Calculated properties

rhombohedral Sn₅S₂Se₃ in R3̄m, no. 166; GGA-PBEsol; formation energy -0.45 eV/atom